According to HSE06, Ir incorporated on the Rh sublattice in YRuRh2C (Cmmm) (on 1 of 12 sublattice sites) (remark: doubtful: it includes the strain energy of another functional's geometry) has a substitutional energy of 0.2 eV.